Simulation summary

Formula  Space group  Functional  Total magnetic moment per atom [μ_B/atom]
BaSrFe2N6  Fm-3m  PBEsol+SOC  0.61